DFT results

compound & symmetry & theory & average Bader charge of Na [e] & average Bader charge of Ga [e] & average Bader charge of W [e] & average Bader charge of O [e] \\
\hline
NaGaW2O8 & P2/c & r2SCAN meta-GGA & 0.90 & 2.05 & 3.11 & -1.15 \\